Simulation summary

YAu2Si2 (space group I4/mmm); optPBE-vdW; lowest q = 0 optical phonon frequency ν_opt (minus sign if imaginary): 40.09 1/cm